DFT results

| Compound | Case | Method | Remark | Bader charge of the reacting Al atom at the transition state [e] | Bader charge of the reacting O atom at the transition state [e] | Bader charge of the reacting C atom at the transition state [e] | Bader charge of the reacting Cl atom at the transition state [e] |
|---|---|---|---|---|---|---|---|
| bare (11̄02)-oriented α-Al₂O₃ surface | etch step CH3Cl(g) → CH3 (on 1 O) + Cl (on 1 Al) (CH3Cl breaking its C-Cl bond), 1.22 nm² slab model | r²SCAN+rVV10 | charges from the smooth valence density | 2.50 | -1.50 | -0.01 | -0.62 |